Calculated properties

At the PET-MAD-S 1.6 (machine-learned potential) level, Nb3HfC2P2 (space group P3m1, No. 156) shows a lowest optical phonon frequency at Γ (imaginary shown as negative) of 102.5 cm-1. According to r2SCAN meta-GGA, PtFeP (space group P4/nmm, No. 129) has an average volume per atom of 12.7 Å^3/atom.